First-principles data

At the DD-RSH-CAM level, P_Y in rhombohedral YOF (R-3m, No. 166) (remark: the host's gap may be too wide) shows a (0/2+) transition level above the valence band of 5.54 eV and a (0/2+) transition level below the conduction band of 2.99 eV.
According to RPBE on rescaled r2SCAN geometries, hydrogen trapped by the tungsten vacancy in hexagonal tungsten carbide (WC) (P-6m2, No. 187) (H next to 1 C, including the vacancy's formation, H taken from H2 gas, removed W referred to the pure element) (remark: not checked against measurements) has a solution energy E_sol excluding zero-point energy of 5.92 eV and a ZPE-corrected solution energy (ZPE from r2SCAN) of 6.04 eV.
According to rev-vdW-DF2, MoO2* → MoO* + O* on the Mo/Si-terminated (110) surface of tetragonal MoSi2 (remark: this method missed its lab check) has a forward barrier E_a,fwd, referenced to the adsorbed reactant of 1.41 eV.
According to r2SCAN on r2SCAN+rVV10 geometries, an S atom (bonded to H and C, and to Ru of the surface; donating an H bond to O) of intact adsorbed EtSH on Ru(0001), with a quarter layer of O in hcp hollows (2×2) (coverage 0.99 per nm²) has a Bader effective charge of sulfur in the ground state of 0.00 e, a S Bader charge (core-hole state, incl. hole charge) of -0.13 e and a Bader electrons gained by the adsorbate upon core-hole creation (overestimates the charge transfer) of 0.61.
At the HSE06 ΔSCF on r2SCAN geometries level, Te on O's site in monoclinic ZrO2 (P21/c) (charge 0, on the O site with 3 Zr at 2.05 to 2.16 Å, atom: Zr with 7 O at 2.04 to 2.37 Å and 1 Te at 3.37 Å, 3.4 Å from the defect) (remark: such values missed their lab check, which had only other elements) shows a Zr 3d core-electron binding energy shift (ΔCEBE) relative to the pristine lattice of 0.16 eV.
According to ωB97M-V//ωB97X-D3(BJ), the gas-phase dissociation GeCl3(NHMe)⁺ → GeCl3 + NHMe⁺ (rearranged) (remark: not checked against measurements) has a D(0 K) of 0.18 eV.
According to a collision-limit estimate on r2SCAN-D4//PBE0-D3(BJ), the gas-phase reaction Ru(guan)3 → Ru(guan)2 + guan (guan: N,N'-diisopropyl-2-dimethylamidoguanidinato) (remark: not checked against measurements) has a log10 k_∞ (s⁻¹), upper bound, 200 °C of -4.4, a log10 k_∞ (s⁻¹), upper bound, 300 °C of 0.3 and a log10 k_∞ (s⁻¹), upper bound, 400 °C of 3.6.
At the HSE06-D3(BJ)//r2SCAN+rVV10 with a CCSD(T) cluster correction level, the etch step (*O)2SiF2 + HF(g) + HF(g) → (*O)SiF3 + *OH + HF(g) (HF breaking the Si-O back bond, with a second HF as the proton's relay; once the site has reacted with 1 HF) on amorphous SiO2 with 1.4 free OH per nm² (at the Si that starts bonded to F at 1.58, F at 1.58, O at 1.59 and O at 1.60 Å, whose 1.60 Å bond breaks, 1.45 nm² cell) (remark: not checked against measurements; one patch of a glass that a learned potential made; one site of one small amorphous model; the surface is metastable, as it has a lower form) shows a reaction energy from separated reactants to separated products of -0.34 eV and an E(adsorbed products) − E(separated reactants) of -0.78 eV.